* O vacancy near the (1-100)-oriented 4H-SiC/SiO2 interface, 3.2 Å deep in the a-SiO2 layer measured from interface 2, bonded to 2 Si: HSE06 hybrid DFT (remark: one site in one model; shallow levels aren't counted) stable charge with the Fermi level at the VBM of 4H-SiC 2 e, stable charge with the Fermi level at the CBM of 4H-SiC 0.00 e